DFT results

Task: estimate the Boltzmann equation in PET-MAD, on a structure that the potential relaxed and DFT didn't result for HfTeS [P2/m] (temperature: 600).
Answer: MLIP-BTE average phonon linewidth normalized by frequency at 600 K 4.98 %, wave-like tunneling fraction of κ_L at 600 K from the Boltzmann transport equation with a machine learning potential 7.26 %, 4ph share of the total scattering rate of heat-carrying phonons at 600 K (phonon BTE with an ML potential) 12.5 % and mean free path above which phonons carry half of the heat at 600 K (Boltzmann transport, machine-learned potential) 28.9 nm

Q: What does Boltzmann equation in PET-OMat, on a structure that the potential relaxed and DFT didn't give for UMgSrBaO6 [P21] (temperature: 600)?
A: The MLIP-BTE average phonon linewidth normalized by frequency at 600 K is 10.25 %.